First-principles data

HoCo3Ga2 [P6/mmm] was studied in r²SCAN, where its EFG Vzz (Ga) equals -9.92 ×10²¹ V/m², its (Vxx − Vyy)/Vzz at the Ga site equals 0.82, its magnitude of CQ(Ga) equals 41.0 MHz and its highest nuclear quadrupole resonance frequency of gallium equals 22.7 MHz.